First-principles data

amorphous Al2O3 with 7.2 OH/nm², reaction C2H5O* + H2 → EtOH + H* at a full inhibitor layer of ethanol (bound by EtOH + OH* → C2H5O* + H2O; 5.4 per nm²), 1.11 nm² supercell; rev-vdW-DF2//r2SCAN+rVV10 (remark: r2SCAN+rVV10 missed its lab check on layers' densities and losses; one patch of a glass that a learned potential made; the reference surface relaxed to a lower form; the slab has a lower form); ETS − EIS, with the adsorbed state as initial state (IS) 1.42 eV; transition-state energy referenced to the reactants at infinite separation 1.37 eV; adsorbed-product state energy with respect to the isolated reactants 1.28 eV; reaction energy from the separated reactants to the separated products 1.94 eV; desorption energy of the gaseous by-product 0.66 eV
H-covered Si(001)-2×1, reaction SiH3(g) + H* → SiH4(g) (abstraction by a radical) at a surface Si atom, 2.36 nm² cell; r2SCAN+rVV10 (remark: this method missed its lab check on barriers; a barrierless path may exist); surface reaction barrier from the adsorbed reactant, E_act 0.06 eV; apparent barrier referenced to separated reactants -0.14 eV; Eb,rev referenced to the adsorbed products 0.57 eV; ΔE‡_overall, largest rise from any state to a subsequent one, desorption step included 0.22 eV
α-cristobalite SiO2(101) with 4.9 single Si-OH groups per nm², reaction O-H* + Hf(MeCp)2Me(OMe) → O-Hf(MeCp)2(OMe)* + CH4 (first ligand exchange), 1.63 nm² surface cell; RPBE//r2SCAN+rVV10 (remark: r2SCAN+rVV10 missed its lab check on barriers; a higher saddle may lie on the way); surface reaction barrier from the adsorbed reactant, E_act 0.94 eV; apparent barrier referenced to separated reactants 1.21 eV; Eb,rev referenced to the adsorbed products 2.29 eV; ΔE‡_overall, largest rise from any state to a subsequent one, desorption step included 1.21 eV
AlN(0001), with NH2 on three in four of the top Al atoms and NH3 on the rest, reaction N-H* + MoOF4 → N-MoOF3* + HF, 1.00 nm² cell; r2SCAN+rVV10 (remark: this method missed its lab check on barriers; an unconfirmed saddle; includes a surface proton's move; other bonds change too; the polar slab has an unscreened field; the saddle may be that of another motion); ETS − EIS, with the adsorbed state as initial state (IS) 0.71 eV
amorphous Si3N4 with 4.3 NH2 and 4.3 NH per nm², reaction N-H* + Ru(cymene)(chd) → N-Ru(chd)(cymene·H)* (Ru(cymene)(chd) = (1,3-cyclohexadiene)(p-cymene)ruthenium), 1.16 nm² cell; optB88-vdW//r2SCAN+rVV10 (remark: r2SCAN+rVV10 missed its lab check on barriers; a lower path may exist; crowded by its periodic images; its edge-sharing tetrahedra may be unusually reactive; one patch of a glass that a learned potential made; the saddle may be that of another motion; the slab has a lower form); ETS − EIS, with the adsorbed state as initial state (IS) 1.60 eV; transition-state energy referenced to the reactants at infinite separation 0.39 eV
pristine Ru(0001), reaction CHO2* → CHO* + O* at a full inhibitor layer of HCOOH (bound by HCOOH → CHO2* + ½ H2; 7.6 per nm²), 1.57 nm² supercell; r2SCAN+rVV10 (remark: this method missed its lab check on layers' densities and losses; a higher saddle may lie on the way); energy barrier 2.16 eV
Cu2O(100) with 5.6 bridging OH per nm² (a model of copper's native oxide), reaction Ti(NMe2)4 → Ti(NMe2)3* + NMe2* (with further changes of bonds; Ti(NMe2)4 = tetrakis(dimethylamido)titanium), 1.43 nm² cell; HSE06-D3(BJ)//r2SCAN+rVV10 (remark: r2SCAN+rVV10 missed its lab check on barriers); ETS − EIS, with the adsorbed state as initial state (IS) 0.76 eV; transition-state energy referenced to the reactants at infinite separation -0.49 eV
amorphous Ta2O5 with 4.7 OH per nm², reaction C3H9OSi* + H2 → C3H10OSi + H* at a full inhibitor layer of (dimethylamino)trimethylsilane (bound by SiMe3(NMe2) + H* → SiC3H9* + C2H7N; 3.9 per nm²), 1.27 nm² cell; ωB97M-V//r2SCAN+rVV10 (remark: r2SCAN+rVV10 missed its lab check on layers' densities and losses; one patch of a glass that a learned potential made; the slab has a lower form); ETS − EIS, with the adsorbed state as initial state (IS) 1.79 eV; transition-state energy referenced to the reactants at infinite separation 1.71 eV; adsorbed-product state energy with respect to the isolated reactants 1.59 eV; reaction energy from the separated reactants to the separated products 2.29 eV; annealed-surface reaction energy, separated reactants to separated products 1.84 eV; desorption energy of the gaseous by-product 0.70 eV
bare Si(001)-2×1 surface, reaction SiH4(g) → SiH3* + H* (dissociative adsorption; SiH3 goes to the Ge atom and H to the Si atom) at the two atoms of one dimer (bare Si and bare Ge), 2.36 nm² surface cell; HSE06-D3(BJ)//r2SCAN+rVV10 (remark: r2SCAN+rVV10 missed its lab check on barriers); surface reaction barrier from the adsorbed reactant, E_act 0.46 eV; apparent barrier referenced to separated reactants -0.14 eV; reverse barrier 1.87 eV; overall barrier height, largest energy difference between any state and a later, higher one 0.46 eV
pristine Mo(110) surface, etch step CH3F(g) → CH3 (on 3 Mo) + F (on 3 Mo) (CH3F breaking its C-F bond), 1.12 nm² surface cell; RPBE//r2SCAN+rVV10 (remark: not checked against measurements; its electronic state is in doubt); forward activation barrier starting from the adsorbed reactant 1.01 eV; maximum energy climb along the reaction path, from any state to a later one 1.11 eV
hydrogen-covered germanium (110) surface, reaction GeH2(g) + H* → GeH3* (insertion in a surface bond) at a surface Ge atom, 1.36 nm² surface cell; rev-vdW-DF2//r2SCAN+rVV10 (remark: not checked against measurements); surface reaction barrier from the adsorbed reactant, E_act 0.08 eV; apparent barrier referenced to separated reactants -0.84 eV; reverse barrier 1.21 eV
amorphous TiO2 with 4.1 OH/nm², reaction O-H* + HfCp(OMe)3 → O-Hf(OMe)3* + CpH (HfCp(OMe)3 = (cyclopentadienyl)trimethoxohafnium), 1.46 nm² supercell; r2SCAN+rVV10 (remark: this method missed its lab check on barriers; a higher saddle may lie on the way; one patch of a glass that a learned potential made); ETS − EIS, with the adsorbed state as initial state (IS) 1.13 eV; transition-state energy referenced to the reactants at infinite separation -1.26 eV
bare monoclinic HfO2(-111), reaction Hf(NMe2)3* → Hf(NMe2)2* + NMe2* (further dissociation; following Hf(NMe2)4 → Hf(NMe2)3* + NMe2*; the grafted Hf is bonded to three O of the surface), 1.31 nm² surface cell; ωB97M-V//r2SCAN+rVV10 (remark: not checked against measurements); energy barrier 1.75 eV; reverse barrier 0.39 eV
bare InP(110), reaction MoO2Cl2 → MoO2Cl* + Cl* (dissociative adsorption), 1.47 nm² cell; r2SCAN+rVV10 (remark: this method missed its lab check on barriers); surface reaction barrier from the adsorbed reactant, E_act 0.04 eV; apparent barrier referenced to separated reactants -1.55 eV; reverse barrier 0.46 eV
Nb(110) with a terrace F density of 7.3 per nm², etch step *NbO + *F → NbOF(g) (the Nb is an adatom, and takes F from the terrace), 1.23 nm² surface cell; RPBE//r2SCAN+rVV10 (remark: not checked against measurements; its electronic state is in doubt); reaction barrier 0.29 eV
bare TiN(100), reaction Ru(tmm)(CO)3 → Ru(tmm)(CO)2* + CO* (Ru(tmm)(CO)3 = tricarbonyl(trimethylenemethane)ruthenium) at a full inhibitor layer of hexanethiol (bound by HexSH → C6H13S* + ½ H2; 5.6 per nm²), 1.78 nm² cell; r2SCAN+rVV10 (remark: not checked against measurements; from a constrained structure, not a true saddle; its electronic state is in doubt; other bonds change too); ETS − EIS, with the adsorbed state as initial state (IS) 7.22 eV
otherwise H-covered 4H-SiC(000-1), reaction SiCl2(g) + CH3* → CH2(SiHCl2)* (insertion in a surface bond) at a surface C atom, a neighbouring C bears H, 0.98 nm² cell; ωB97M-V//r2SCAN+rVV10 (remark: not checked against measurements); surface reaction barrier from the adsorbed reactant, E_act 2.20 eV; apparent barrier referenced to separated reactants 1.90 eV; reverse barrier 3.38 eV; overall barrier height, largest energy difference between any state and a later, higher one 2.20 eV
clean (001) surface of C54-TiSi2, reaction MoCp2H2 → C10H11Mo* + H* (by C-H scission, with further changes of bonds; MoCp2H2 = bis(cyclopentadienyl)dihydridomolybdenum), 1.57 nm² supercell; RPBE//r2SCAN+rVV10 (remark: r2SCAN+rVV10 missed its lab check on barriers; a higher saddle may lie on the way; the adsorbed molecule has a nearly broken bond; the slab has a lower form); ETS − EIS, with the adsorbed state as initial state (IS) 0.46 eV
amorphous WO3 with 4.1 OH per nm² (a model of tungsten's native oxide), reaction O-H* + RuCp2 → O-Ru(C5H5)* + CpH (RuCp2 = bis(cyclopentadienyl)ruthenium), 1.46 nm² cell; optB88-vdW//r2SCAN+rVV10 (remark: r2SCAN+rVV10 missed its lab check on barriers; an approximate top, which may be no true saddle; one patch of a glass that a learned potential made); ETS − EIS, with the adsorbed state as initial state (IS) 1.13 eV; transition-state energy referenced to the reactants at infinite separation 0.00 eV
OH-terminated a-MoO3 (4.1 OH/nm²) as a model for molybdenum native oxide, reaction O-H* + butanal → O-(butanal·H)*, 1.46 nm² supercell; ωB97M-V//r2SCAN+rVV10 (remark: r2SCAN+rVV10 missed its lab check on barriers; from a constrained structure, not a true saddle; one patch of a glass that a learned potential made); ETS − EIS, with the adsorbed state as initial state (IS) 0.74 eV; transition-state energy referenced to the reactants at infinite separation -0.25 eV
bare Si(001)-2×1 surface, reaction PH3(g) → PH2* + H* (dissociative adsorption; PH2 goes to the Si atom and H to the Ga atom) at the two atoms of one dimer (bare Si and bare Ga), 2.36 nm² surface cell; HSE06-D3(BJ)//r2SCAN+rVV10 (remark: r2SCAN+rVV10 missed its lab check on barriers; the adsorbed state is at another site); surface reaction barrier from the adsorbed reactant, E_act 1.28 eV